Computed values

We ran DFT (PBEsol) on SrYLuF8 [C2/m] and found that its mean electron effective mass is 0.65 m_e.

When Li3YAs2 [P-3m1] is calculated with SevenNet-l3i5 (machine-learned potential), the volume is 17.7 Å³/atom.

When pentafluorophenylsilver (AgC6F5) [Cmcm] (under +3.38% shear between [001] and [100]) is calculated with rev-vdW-DF2, the mean electron effective mass is 1.45 m_e.

We ran SOGGA11 on V2Co3Cu [Amm2] and found that its formation energy is -0.06 eV/atom.